DFT results

Formula; System; Method; Remark; E_seg at the most stable segregation site, relative to an interstitial site in bulk Mo (negative if bound) [eV]
H segregated at the Σ5 (210)[001] symmetric tilt grain boundary in bcc Mo; area per solute atom of 0.89 nm²; r2SCAN; this method missed its lab check; -0.89
nitrogen at the coincidence-lattice interface between the (001) faces of Mo and TiN; area per solute 0.79 nm², supercell with 8:9 surface cells, rotation angle 45°, in-plane strains in TiN of -0.7% and -0.7%; RPBE; "not checked against measurements; an idealized interface, with no sites tried inside the TiN"; -1.67